Au3Cs3F3KRb2 (Cm, no. 8) by DFT (PBEsol) (remark: doubtful) => orientationally averaged electronic relative permittivity ε_r,∞ 4.373, n_∞ (orientational average) 2.091
potassium silver yttrium chloride KAg2YCl6 (R-3, no. 148) by DFT (r2SCAN) => m_e* 0.52 m0
GeMg2Mn2Si (Imma, no. 74) by r2SCAN+rVV10 (remark: not the ground state) => cell volume per atom 16.8 Å³/atom
titanium tantalum aluminum carbide TiTaAlC (P-3m1, no. 164) by DFT (PBEsol) => N(E) within ~0.2 eV of E_F 0.273 states/eV per atom, ΔE (vs. P63mc phase) 32.97 meV atom⁻¹
Zn-Sc-In compound ZnSc2In (Pmmm, no. 47) by DFT (r2SCAN) => lowest zone-center optical phonon frequency (negative if imaginary) 113.9 cm^-1, EPC constant λ 0.183, electron MFP at 300 K 7.639 nm
BaCa2La (P4/mmm) by MS1 => N(E) within ~0.2 eV of E_F 1.285 states/eV per atom, average Fermi velocity 2.172 10⁵ m/s
Cu3PSe4 (P-43m, no. 215) by DFT (PBEsol) (remark: without LO-TO splitting) => top zone-centre optical mode 308 cm^-1
cadmium palladium platinum hydride Cd2PdPtH8 (C2/m, no. 12) by DFT (PBEsol) => lowest zone-center optical phonon frequency (negative if imaginary) -105.2 cm^-1